Task: estimate the scalar-relativistic MP2 result for an isolated neutral Pd–Ta atom pair (head-on impact, CM-frame energies, lowest electronic state obtained) (remark: not checked against measurements; lacks spin-orbit coupling, which matters here).
Answer: distance of closest approach at 1 eV 1.751 Å, distance of closest approach at 3 eV 1.692 Å, distance of closest approach at 10 eV 1.567 Å, distance of closest approach at 30 eV 1.394 Å and distance of closest approach at 100 eV 1.165 Å

Task: estimate the r2SCAN+rVV10//rev-vdW-DF2 result for the reaction CHC* → CH* + C* on Al/Ir-terminated IrAl(110) (remark: the same calculation in rev-vdW-DF2 missed its lab check).
Answer: ETS − EIS, with the adsorbed reactant as initial state 2.21 eV

Task: estimate the rev-vdW-DF2 result for Rh(CH3C(O)CC(CH3)O)* on Al/Rh-terminated RhAl(110).
Answer: C–H bond length in the adsorbate 1.18 Å, longest carbon-carbon bond length in the adsorbate 1.51 Å and longest intra-adsorbate C-O bond length 1.33 Å

Task: estimate the r2SCAN+rVV10 result for fluorinated bixbyite In2O3(111), with 3.4 bridging F per nm², after adsorbing 0.6 HF per nm² (1.78 nm² cell) (remark: from a provisional projection).
Answer: mean F-In ICOHP for added fluorine bonded to 3 In -2.07 eV and mean F-In bond order (ICOBI) for added F bonded to 3 In 0.23

Task: estimate the hybrid DFT (HSE06) result for Al_In-H complex near the a-Al2O3/a-In3GaZn2O8 interface (distance from interface 1 into the amorphous Al2O3: 0.1 Å) (remark: one site in one model).
Answer: net magnetic moment (spin only) in charge state -1 0.00 μB

Q: What does rev-vdW-DF2 give for Al/Co-terminated CoAl(110) with one Co atom 2.1 Å below the surface replaced by Cl (optimized geometry has Cl off its nominal site) (remark: this method missed its lab check on pure metals)?
A: The substitution energy with Cl referenced to HCl(g) − ½ H2(g) and Co to ferromagnetic bulk Co is 3.42 eV and the seg. energy (ref. like site at depth 4.1 Å, negative favors this site) is -1.36 eV.

Task: estimate the DFT (r2SCAN) result for a N interstitial defect in baddeleyite-type hafnium oxide (total magnetic moment 1 μB for q = +2 and 0 μB for q = +1) (remark: such energies were too low in their lab check).
Answer: photon energy of vertical emission on electron capture at charge +2, if radiative 1.40 eV

Q: What does DFT (r2SCAN) give for the (213) twin/matrix interface in β-Sn (remark: r2SCAN puts another bulk phase lower; a lower structure may exist; may depend on the cell's size)?
A: The largest interstitial void radius, measured to the nearest nucleus is 2.68 Å.

Task: estimate the DFT (r2SCAN) result for a defect pair of C incorporated on the O sublattice and a H interstitial defect in monoclinic gallium oxide (charge +1, at a 3-fold site of O, C1 symmetry, local vibrational mode: the 3rd highest of 4, a bend or wag of H across its bond to O).
Answer: harmonic frequency 1319 cm-1, harmonic vibrational frequency (80-site supercell, single k-point) 1331 cm-1, wavenumber ν̃ in the harmonic approximation for ²H on the defect's H site 953 cm-1 and harmonic LVM frequency with one ¹⁶O located 1.04 Å from the defect H replaced by ¹⁸O 1317 cm-1

Q: What does optB88-vdW on rev-vdW-DF2 geometries give for an ordered monolayer of the thiol C12H26S (R-SH → RS* + ½ H2, R = dodecyl) on pristine (0001) facet of Ru (remark: this kind of calculation missed its lab check)?
A: The energetically most favorable coverage on a per-molecule basis (out of 3.97, 4.54 and 5.29) is 3.97 molecules/nm².

Task: estimate the RPBE on rescaled r2SCAN geometries result for a free-standing (0001) slab, 0.84 nm thick, of vanadium disilicide [P6_222, #180] ([10-10] transport, 4 ML slab, 300 K) (remark: not checked against measurements).
Answer: Sharvin conductance per unit width with EF shifted by -0.2 eV 4.23 G₀/nm, Sharvin conductance per unit width with EF shifted by -0.1 eV 3.71 G₀/nm, Sharvin conductance per unit width with EF shifted by +0.1 eV 4.79 G₀/nm and Sharvin conductance per unit width with EF shifted by +0.2 eV 4.69 G₀/nm

Q: What does hybrid DFT (HSE06) give for Mn on Mg's site in MgO [Fm-3m] (in its lowest form at each charge) (remark: the supercell may bias an open shell's anisotropy; not checked against measurements)?
A: The thermodynamic transition level ε(+1/0) relative to the valence band maximum at a hydrostatic volumetric strain of -1.5% is 2.715 eV, the thermodynamic transition level ε(+1/0) relative to the valence band maximum at a hydrostatic volumetric strain of +1.5% is 2.620 eV, the charge transition level ε(+1/0) relative to the VBM at -2% biaxial strain in the (001) plane, most favorable defect orientation is 2.836 eV, the charge transition level ε(+1/0) relative to the VBM at +2% biaxial strain in the (001) plane, most favorable defect orientation is 2.625 eV, the thermodynamic transition level (+1/0) relative to the valence band maximum, uniaxial stress along [110] giving -1% strain, energetically preferred orientation is 2.684 eV and the thermodynamic transition level (+1/0) relative to the valence band maximum, uniaxial stress along [110] giving +1% strain, energetically preferred orientation is 2.616 eV.

Q: What does PBE0-D3(BJ)//ωB97X-D3(BJ) give for the gas-phase dissociation HNO3 → HONO + O (parent molecule: nitric acid) (remark: not checked against measurements)?
A: The dissociation energy at 0 K is 3.35 eV.

Task: estimate the ωB97M-V/SMD//B3LYP-D4 with no outer waters result for aqueous-phase [Ni(NH3)2(H2O)4]2+ (octahedral, S = 1).
Answer: Wiberg bond order of the Ni–NH3 bond 0.24, WBI_min(Ni–OH2) 0.14 and largest Ni–O(water) Wiberg bond index 0.15

Task: estimate the transition-state theory on r2SCAN-D4//PBE0-D3(BJ) with Lindemann falloff result for the gas-phase reaction SiH3N(C(CH3)(NCH3))(CH3) → SiHN(C(CH3)(NCH3))(CH3) + H2 (remark: the same calculation in ωB97M-V missed its lab check on main-group rates).
Answer: log10 of the rate constant in s⁻¹ at 300 °C in 100 Pa of N2 -6.1

Task: estimate the DFT (PBEsol) result for randomly distributed C interstitials in ruthenium aluminide [Pm-3m, #221] (defect-to-lattice-site ratio 11.8:100).
Answer: atomic RMSD from ideal lattice sites 0.23 Å, largest principal strain against the perfect crystal at equal volume (in any cell, uncertain by up to 2 points) 0.9 %, average number of Al neighbors per interstitial atom 2 and average number of Ru neighbors per interstitial atom 4

Q: What does optB88-vdW//rev-vdW-DF2 give for SiH(CH3)3(a) → Si(CH3)3(a) + H(a) on the Ir(111) surface with a preadsorbed fluorine density of 11.6 atoms/nm² (supercell area of 1.03 nm²) (remark: the same calculation in rev-vdW-DF2 missed its lab check on clean surfaces' barriers; an adsorbed state may be short-lived)?
A: The ETS − EIS, with the adsorbed reactant as initial state is 0.41 eV.

Q: What does HSE06 ΔSCF on r2SCAN+rVV10 geometries give for a C atom (bonded to 3 H and C) of intact adsorbed acetic acid on bare (110) face of InP (adsorption density 0.68 nm⁻²) (remark: its lab check passed, but had no case like this)?
A: The C 1s BE (vs. E_vac of the adsorbate-free surface, one-point calibration to experiment) is 290.81 eV.

Q: What does DFT (PBEsol) give for perovskite-type SmAlO3 (Pnma, relaxed to zero stress, pseudocubic a ≤ b ≤ c, monodomain, T = 0 K, strain held fixed) (remark: not checked against measurements)?
A: The ΔD/(ε0 ΔE) along c between E = ±1 MV/cm is 19.6, the induced dipole moment per unit volume along c in a 1 MV/cm field is 1.64 μC cm⁻² and the charged energy density for a c-axis field of 1 MV/cm is 0.82 J/cm³.

Q: What does r2SCAN+rVV10 give for Mg and Ti co-doped wurtzite Al0.67Sc0.33N (2.08% and 2.08% of cation sites, respectively) (zero pressure, one Al30Sc16TiMgN48 SQS, single-domain state) (remark: not checked against measurements)?
A: The elastic stiffness coefficient c11 (Voigt notation) is 308 GPa, the elastic stiffness coefficient c12 (Voigt notation) is 151 GPa, the elastic stiffness coefficient c13 (Voigt notation) is 134 GPa, the elastic stiffness coefficient c33 (Voigt notation) is 197 GPa and the elastic stiffness coefficient c44 (Voigt notation) is 103 GPa.

Q: What does RPBE//rev-vdW-DF2 give for the surface step W(CO)(ads) → W(ads) + CO(ads) on tetragonal-phase WSi2(112) with Si termination (remark: this method puts whole depositions too far uphill)?
A: The ΔE of reaction with adsorbates at infinite separation is 1.48 eV.

Task: estimate the DD-RSH-CAM result for interstitial K in ZrSiO4 [I41/amd] (remark: a lower state may be missing; the carriers may be the host's own; a further charge may be stable; this method missed its lab check).
Answer: upper limit of the stable charge-state range 1 e and lowest stable charge state q 0.00 e

Task: estimate the HSE06 on r2SCAN geometries result for a Zn atom (bonded to 4 O; 2.78 Å from the defect) (the higher in coupling of 2 such) at an O vacancy holding two H (charge 0; as two H on metals; the missing O was bonded to 1 In and 3 Zn; nearest metals Zn at 1.9 Å, Zn at 2.1 Å, In at 2.1 Å, Zn at 2.8 Å and Zn at 3.3 Å) in amorphous In-Ga-Zn oxide (In:Ga:Zn = 3:1:1) (remark: such values missed their lab check; a learned potential made the glass).
Answer: ⁶⁷Zn quadrupole coupling constant (C_Q) 27.2 MHz

Task: estimate the RPBE on rescaled rev-vdW-DF2 geometries result for the ScSi(010) slab with one Cu atom substituted at the Si site 0.4 Å below its Sc-terminated surface (axes c < a < b) (remark: the same calculation in rev-vdW-DF2 missed its lab check on pure metals; reference state: run without spin, though it may be magnetic).
Answer: seg. energy (ref. like site at depth 5.4 Å, negative favors this site) -0.18 eV